Simulation summary

30 nm Si layer doped with 1×10²¹ cm⁻³ P on a substrate doped with 1×10¹⁷ cm⁻³ B after annealing at 1250 °C for 0.0025 s by r²SCAN solubility by mass action in a pair-diffusion simulation => active surface dopant concentration Ns 33.8 10¹⁹ cm⁻³
30 nm of Ge with 1×10²⁰ cm⁻³ Ga on 5×10¹⁷ cm⁻³ P, after 55 s at 680 °C by VASP (r²SCAN) with the Fermi model => active surface dopant concentration Ns 10.0 10¹⁹ cm⁻³